* Hg4ZnS5 (space group I-4m2), (100) surface, 8.1 Å film: SOGGA (remark: doubtful: it includes the strain energy of another functional's geometry) surface energy γ 0.3 J m-2
* Ta3Nb2TiC6 (space group P-1), neutral Ti on the Ta site (site 2 of 2), relative to the pure elements, supercell of 24 atoms: r2SCAN+SOC (remark: doubtful: it includes the strain energy of another functional's geometry) ΔEf -0.7 eV